First-principles data

- Ni8Sn2Sb(001) surface (space group Immm), 16.4 Å thick film: r2SCAN+rVV10 WF 4.62 eV
- Ba4Zn2In(10-11) surface (space group R-3m), 9.8 Å thick film: r2SCAN+SOC WF 2.16 eV
- CoO (cobalt(II) oxide) (space group P6_3mc), (11-20)-oriented surface, 8.6 Å thick film: BEEF-vdW (remark: not the ground state) WF 5.41 eV; vs experimental value: CoO (Fm-3m): work function = 4.6 eV (photoemission spectroscopy)
- NbMoSe3Te (space group Pmn21), sheet, 3 layers: r2SCAN+D3(BJ) (remark: doubtful) WF 5.62 eV
- TiSn2S6, substitutional Nb on the Ti site in a sheet, substitution level 1/4: r2SCAN WF 6.18 eV
- TiMnS4 (space group P2/m), isolated sheet, layer count 1: HSE12s (remark: doubtful: this k-mesh is coarse for a metal) WF 6.00 eV
- Fe2NiGa(100) surface (space group I4/mmm), 6.9 Å thick film: r2SCAN WF 4.43 eV
- TaPd2(001) surface (space group I4/mmm), 16.7 Å thick film: optB88-vdW WF 5.20 eV
- PtPd2Al(101) surface (space group I4/mcm), 6.7 Å thick film: r2SCAN+SOC WF 4.97 eV
- KOsOBr4, isolated sheet: rMGGAC WF 6.81 eV
- SrPd2GaSi(100) surface (space group P4/nmm), 6.4 Å thick film: LDA WF 3.77 eV
- Y5RuCu4, (110) slab, thickness ~7 Å, Ag replacing the outermost Cu atoms: optPBE-vdW WF 3.72 eV
- ZrTa3Al2C2(11-20) surface (space group P3m1), 4.7 Å thick film: HSE06 WF 3.74 eV
- Ni3GeSi2(100) surface (space group P2_1/m), 11.4 Å thick film: rev-vdW-DF2 WF 4.92 eV
- Zr2Sn(001) surface (space group Pnma), 9.1 Å thick film: PBEsol WF 3.37 eV
- La6NO5(010) surface (space group C2/m), 5.4 Å thick film: HSEsol WF 2.62 eV
- Zr4AuAg(101) surface (space group P4/mmm), 12.5 Å thick film: r2SCAN+rVV10+SOC WF 3.34 eV
- Sc3ZnN(110) surface (space group Cmcm), 9.4 Å thick film: HISS WF 3.18 eV
- Ru2PtAg(11-20) surface (space group R3m), 4.1 Å thick film: PBEsol WF 4.69 eV
- Ca2PtAs2 (space group C2/m), (001) surface, 9.6 Å film: PBEsol WF 4.25 eV
- α-MoB2 (space group P6/mmm), (11-20) surface, 7.5 Å film: r2SCAN WF 5.25 eV
- MgPdGa(10-10) surface (space group P-62m), 8.5 Å thick film: r2SCAN WF 4.24 eV
- BaVAs2O8(100) surface (space group C2/m), 12.3 Å thick film: HSE12s (remark: doubtful: this k-mesh is coarse for a metal) WF 6.55 eV
- Ta3Mo2Fe(110) surface (space group P4/mmm), 8.9 Å thick film: TM WF 4.73 eV